monoclinic Ba6RhPd in C2/m, V_{Ba}^× (site 1 of 2), supercell of 32 atoms / TM / average DOS within approximately ±0.4 eV of the Fermi level: 0.856 states/eV per atom
trigonal TiWCN in P3, V_{W}^× (next to 3 C and 3 N), supercell of 36 atoms / r²SCAN+D3(BJ)-ATM+SOC (remark: doubtful: the cells may differ in a second way, such as a distortion that only some of them made, so their differences needn't come from the stated change) / average DOS within approximately ±0.4 eV of the Fermi level: 0.374 states/eV per atom
Cu3Au-type Ni3Sn, Lu_{Sn}, site fraction 1/8 / optB88-vdW / average DOS within approximately ±0.4 eV of the Fermi level: 0.866 states/eV per atom
monoclinic Sr4PSe2 in P2_1/m / HSE06 / average DOS within approximately ±0.4 eV of the Fermi level: 0.372 states/eV per atom
trigonal ordered Hf0.5Zr1.5C in P-3m1 / r²SCAN / average DOS within approximately ±0.4 eV of the Fermi level: 0.707 states/eV per atom
AgRh5Se8 in I-4m2, neutral Rh vacancy (6-fold site), 28-atom cell / HSE06 / average DOS within approximately ±0.4 eV of the Fermi level: 0.368 states/eV per atom
CaZn3Ga in I4mm, Hg substituting for Ga, 1 in 5 / PBEsol / average DOS within approximately ±0.4 eV of the Fermi level: 0.415 states/eV per atom
orthorhombic V4AlC2 in Cmcm, B_{C}, site fraction 1/12 / PBEsol / average DOS within approximately ±0.4 eV of the Fermi level: 0.631 states/eV per atom
delta-WN, B_{N}, 12.5% B-doped / PBEsol / average DOS within approximately ±0.4 eV of the Fermi level: 0.435 states/eV per atom
trigonal ZrSnS2Te2 in P3m1, In_{Sn} (next to 6 S), site fraction 1/8 / HSE12s / average DOS within approximately ±0.4 eV of the Fermi level: 0.189 states/eV per atom
tetragonal TiAl3N4 in I4/mmm, Al_{Ti}^×, supercell of 40 atoms / r²SCAN / average DOS within approximately ±0.4 eV of the Fermi level: 0.232 states/eV per atom
hexagonal Ta4VN5 in P-6m2, Bi_{V}, site fraction 1/4 / PBEsol / average DOS within approximately ±0.4 eV of the Fermi level: 0.204 states/eV per atom
hexagonal Zr5Sb3P in P6_3/mcm / PBEsol / average DOS within approximately ±0.4 eV of the Fermi level: 0.558 states/eV per atom
TaW3Se8 in Imm2, neutral W-on-Se antisite (site 1 of 4), 24-atom cell / LDA / average DOS within approximately ±0.4 eV of the Fermi level: 0.120 states/eV per atom
hexagonal ScPt2Sn in P6_3/mmc, Ga_{Sn}, site fraction 1/8 / HSE06 / average DOS within approximately ±0.4 eV of the Fermi level: 0.351 states/eV per atom
monoclinic VAu7Cu8 in C2/m, far configuration / rMS-RPBEl / average DOS within approximately ±0.4 eV of the Fermi level: 0.384 states/eV per atom / spin polarisation of the electronic states near the Fermi level: 11.40 % / cell spin magnetic moment: 5.041 μ_B / maximum local spin moment: 2.151 μ_B
hexagonal Au5Cu in P-62m, V_{Au}^× (next to 10 Au and 2 Cu), supercell of 36 atoms / PBEsol / average DOS within approximately ±0.4 eV of the Fermi level: 0.339 states/eV per atom
orthorhombic Zr3Pt4Si4 in Immm / BEEF-vdW / average DOS within approximately ±0.4 eV of the Fermi level: 0.349 states/eV per atom
hexagonal La3Y2Sn3 in P6_3/mcm, Y_{Sn}^×, supercell of 32 atoms / HSE06 / average DOS within approximately ±0.4 eV of the Fermi level: 0.749 states/eV per atom
cubic CaMgAg4 in F-43m / LDA / average DOS within approximately ±0.4 eV of the Fermi level: 0.483 states/eV per atom
orthorhombic Sr5Au2Ag in Fmmm, Ni_{Au}, site fraction 1/8 / PBEsol / average DOS within approximately ±0.4 eV of the Fermi level: 0.636 states/eV per atom
tetragonal MgRh4Ge6 in I-42m / HSE06 / average DOS within approximately ±0.4 eV of the Fermi level: 0.156 states/eV per atom
La3FeAl3Si2 in P31m, neutral La vacancy, 27-atom cell / r²SCAN / average DOS within approximately ±0.4 eV of the Fermi level: 0.460 states/eV per atom / spin polarisation of the electronic states near the Fermi level: 0.00 % / cell spin magnetic moment: 6.749 μ_B / maximum local spin moment: 2.659 μ_B
La2CoAl8 in Cmmm, Ga substituting for Al (site 3 of 3), 1 in 24 / PBEsol / average DOS within approximately ±0.4 eV of the Fermi level: 0.364 states/eV per atom